Calculated properties

Y₂PtSi (space group Amm2), (010) face, 9.9 Å film by r2SCAN -> work function Φ 3.7 eV
CaMg₂Cu₂ (space group C2/m), (010) face, 8.1 Å film by rev-vdW-DF2 -> work function Φ 3.5 eV
Pd₆Zn₂B, film, in (111) orientation,, about 9 Å thick (on the ordered crystal's own axes) by vdW-DF-cx -> work function Φ 4.8 eV
BaMgAg₂In (space group I4̄m2), (100) face, 6.8 Å film by HISS (remark: doubtful) -> work function Φ 3.2 eV
TiMoSeTe₃ (space group C2/m), ultrathin sheet, 1 layer by HSE06 (remark: doubtful) -> work function Φ 5.3 eV
Hf2FeCu (space group P4/mmm), (110) surface, 8.8 Å film by LDA -> work function Φ 4.3 eV
Au2ZnAl2 (space group Pmmn), (010) surface, 6.5 Å film by r2SCAN+D3(BJ) -> work function Φ 4.5 eV
Ti₃Zn₂Ga (space group P4/mmm), (110) face, 4.0 Å film by LDA -> work function Φ 3.6 eV